When NbSiC2 (space group P3m1) (+2% biaxial strain in the (0001) plane, other dimensions held) is calculated with GGA-PBE (remark: doubtful: the average over energy may be far from the value at the Fermi level itself, and can even change the other way), the density of states within about 0.4 eV of the Fermi level is 0.323 states/eV per atom.